the gas-phase ligand exchange Ru(CH3)2Cl2 + Al(CH3)3 → Ru(CH3)3Cl + Al(CH3)2Cl was studied in PBE0-D3(BJ)//ωB97X-D3(BJ) (remark: not checked against measurements), where its transition-state enthalpy at 298 K (relative to the separated reactants, triplet path, step 2 of 2) equals -86.6 kJ/mol.
the gas-phase ligand exchange MoCp2Cl2 + AlH3 → MoHCpCl2 + AlH2Cp was studied in ωB97M-V//ωB97X-D3(BJ) (remark: not checked against measurements), where its transition-state enthalpy at 298 K (relative to the separated reactants, singlet path, step 2 of 2) equals -11.6 kJ/mol.
Within r2SCAN-D4//ωB97X-D3(BJ), the gas-phase protolysis SiH(N(CH3)2)3 + HI → SiHI(N(CH3)2)2 + HN(CH3)2 (remark: the same calculation in ωB97M-V missed its lab check on activation energies) is found to have a transition-state enthalpy at 298 K (relative to the separated reactants, singlet path, step 2 of 2) of -19.5 kJ/mol.